{"compound": "B-Ta2O5", "system": "Se substituting for O, occupying 8f with 2 Ta neighbours at an average 1.92 Å", "method": "hybrid DFT (HSE06)", "distance from the Se atom to its nearest neighbour, Ta (charge 0) [Å]": 2.35, "displacement of the Se atom from the lattice site (charge 0) [Å]": 0.78}